BEEF-vdW gives C_P (site 1 of 2) in In2NP in P3m1 (sublattice concentration 1/8) (remark: doubtful) a substitutional energy of 2.35 eV.
hybrid DFT (HSE06) predicts that Cu substituting for Au (next to 3 Au and 4 In) in Au3In4Bi3 in P3m1 (1 in 9) has a substitutional energy of 0.30 eV.
optB88-vdW predicts that Ga_Si (site 4 of 4) in niobium iridium palladium silicide (Nb4IrPd3Si4) in Pm (sublattice concentration 1/8) (remark: doubtful: it includes the strain energy of another functional's geometry) has a substitutional energy of 0.65 eV.
GAM predicts that Ta_Hf (site 2 of 2) in hafnium palladium bismuth antimonide (Hf3Pd4Bi2Sb2) in Fmm2 (sublattice concentration 1/9) (remark: doubtful: it includes the strain energy of another functional's geometry) has a substitutional energy of 2.21 eV.
DFT (LDA) gives Ga_Ge (next to 5 Ge, 2 Ta and 3 W) in tantalum tungsten germanide (Ta2WGe6) in C222 (sublattice concentration 1/24) (remark: doubtful: it includes the strain energy of another functional's geometry) a substitutional energy of -0.35 eV.
DFT-PBEsol gives Se_As in francium potassium arsenide (FrK2As) in Fm-3m (sublattice concentration 1/8) (remark: doubtful) a substitutional energy of -1.02 eV.
DFT (r2SCAN) predicts that Mg_Ti in titanium palladium silicide (TiPdSi) in Pnma (sublattice concentration 1/8) has a substitutional energy of 1.34 eV.
DFT (r2SCAN) gives Pt_Rh in intermetallic V6RhCu in Pm-3 (sublattice concentration 1/4) a substitutional energy of -0.52 eV.
r2SCAN+D3(BJ)+SOC gives Ca_Sr (14-fold site) in Sr10Si10O in C2/m (sublattice concentration 1/20) (remark: doubtful: it includes the strain energy of another functional's geometry) a substitutional energy of -0.48 eV.
DFT (LDA) gives Nb_Ti (next to 3 Se and 3 Te) in Pd3Ti2Te8Se2 in P3m1 (sublattice concentration 1/6) (remark: doubtful: it includes the strain energy of another functional's geometry) a substitutional energy of 1.24 eV.
rev-vdW-DF2 predicts that Sb_As in Ca3AsClBr2 in P4/mmm (sublattice concentration 1/4) (remark: doubtful: it includes the strain energy of another functional's geometry) has a substitutional energy of 0.79 eV.
rVV10 predicts that Te_S (site 2 of 3) in palladium niobium sulfide (PdNb2S6) in C2/m (sublattice concentration 1/18) has a substitutional energy of 1.12 eV.
optPBE-vdW predicts that Sn_Al in intermetallic MnAl12 in Im-3 (sublattice concentration 1/24) (remark: doubtful: it includes the strain energy of another functional's geometry) has a substitutional energy of 0.84 eV.
PET-OMat-S (machine-learned potential) predicts that Cu_Ag in intermetallic Mg13Ag2 in P-1 (sublattice concentration 1/6) has a substitutional energy of 0.39 eV.
HSE06+D3(BJ) predicts that As substituting for S in SiSSe in P-1 (1 in 12) (remark: doubtful: it includes the strain energy of another functional's geometry) has a substitutional energy of 2.30 eV.
r2SCAN+SOC gives Nb_Ta in titanium tantalum silicide (Ti2TaSi6) in C222 (sublattice concentration 1/4) (remark: doubtful: it includes the strain energy of another functional's geometry) a substitutional energy of -0.18 eV.
rVV10 predicts that B_Sb (3-fold site) in stibnite Sb2S3 in Pnma (sublattice concentration 1/24) has a substitutional energy of 0.50 eV.
PET-OMat-S (machine-learned potential) gives P_Te (site 1 of 2) in ZrAg2RbCsTe4 in P2 (sublattice concentration 1/16) a substitutional energy of 1.44 eV.
hybrid DFT (HSE06) gives Cl_I (site 1 of 2) in cesium chromium iodide (CsCrI3) in Pbcn (sublattice concentration 1/24) (remark: doubtful: it includes the strain energy of another functional's geometry) a substitutional energy of -0.86 eV.
MACE-MPA-0 (machine-learned potential) predicts that Sn_Nb in strontium aluminum niobium oxide (SrAlNbO5) in C2/c (sublattice concentration 1/4) has a substitutional energy of 4.70 eV.
hybrid DFT (HSE06) gives Pd_Ta in zinc tantalum oxide (Zn3Ta2O8) in C2/c (sublattice concentration 1/4) a substitutional energy of 11.26 eV.
DFT (r2SCAN) predicts that I_Te in Zn3MgSe3Te in P3m1 (sublattice concentration 1/4) has a substitutional energy of 1.36 eV.
DFT-PBEsol gives Pt_Zn in zinc telluride (ZnTe) (sublattice concentration 1/16) (remark: doubtful) a substitutional energy of 1.60 eV.
DFT (r2SCAN) predicts that I_Te (4-fold site) in Hf3PTe3 in P21/m (sublattice concentration 1/12) has a substitutional energy of 0.27 eV.
mBEEF gives Ir substituting for Co (6-fold site) in Hf4Co7Ge6 in Im-3m (1 in 14) (remark: doubtful: it includes the strain energy of another functional's geometry) a substitutional energy of -0.97 eV.
DFT (r2SCAN) predicts that Cd_Nb in barium lanthanum niobium oxide (Ba2LaNbO6) in C2/m (sublattice concentration 1/4) has a substitutional energy of 11.46 eV.
DFT-PBEsol predicts that Se_S (site 1 of 4) in indium gallium sulfide (In3GaS4) in P2/m (sublattice concentration 1/16) (remark: doubtful: it relaxed to a cell whose proportions differ from the given one's by over 8%) has a substitutional energy of 0.21 eV.
vdW-DF3-opt1 gives Pb_Hf in hafnium zirconium nitride (Hf6Zr2N) in Fm-3m (sublattice concentration 1/24) (remark: doubtful: it includes the strain energy of another functional's geometry) a substitutional energy of 0.67 eV.
MACE-MPA-0 (machine-learned potential) predicts that Mn_In in indium tin bromide (InSnBr3) in R3c (sublattice concentration 1/6) has a substitutional energy of 0.70 eV.
rMS-RPBEl gives Au_Ti in intermetallic Ti2Rh in I4/mmm (sublattice concentration 1/18) (remark: doubtful: it includes the strain energy of another functional's geometry) a substitutional energy of 0.76 eV.
DFT (r2SCAN) predicts that Bi_W (site 2 of 2) in tungsten nitride (WN) in P63mc (sublattice concentration 1/16) (remark: doubtful: two programs disagree under PBEsol) has a substitutional energy of 5.84 eV.
DFT (LDA) predicts that Cl_P in calcium copper phosphide (CaCu2P2) in I4/mmm (sublattice concentration 1/18) (remark: doubtful: it includes the strain energy of another functional's geometry) has a substitutional energy of -0.05 eV.